PBEsol run on Sb2O5 (Fdd2), -2% biaxial strain in the (001) plane finished: calculated band-gap energy = 1.37 eV [observed: Sb2O5 (phase not stated): band gap 3.0 eV (anodic passive film on the metal)]
PBEsol run on AlBP2 (Pmn21, #31) finished: calculated band-gap energy = 0.38 eV
HSEsol run on CaRhNiSi2 (I-4m2, #119), -1.2% uniaxial strain along [110] finished: calculated band-gap energy = 0.00 eV
HSE06 run on Ba4SeS2Te (Pmmm), +0.5% uniaxial strain along [001] finished: calculated band-gap energy = 2.66 eV
r2SCANh run on Cu2ZnIn2Se5 (Cm, #8) finished: calculated band-gap energy = 0.64 eV
HSE06 run on SrCaSn4Se6 (C2/m, #12) (remark: doubtful: the cells may differ in a second way, such as a distortion that only some of them made, so their differences needn't come from the stated change) finished: calculated band-gap energy = 0.99 eV
AM05+U run on La4Pt (P2/m, #10) finished: calculated band-gap energy = 0.00 eV
r2SCAN run on Zn2GaBiO6 (R3) finished: calculated band-gap energy = 0.77 eV